Computed values

Task: estimate the HISS result for a Sb-for-P substitution (Sb_P) (site 2 of 3) in tetragonal As1 In6 P5 (#115) (1/10 substitution).
Answer: theoretical widest DOS gap near the Fermi level E_F 1.458 eV and theoretical E_LUMO − E_HOMO 1.458 eV

Task: estimate the HISS result for the (110) surface of K2NiF6 (Fm-3m) (11.4 Å film).
Answer: electron affinity (EA) 5.76 eV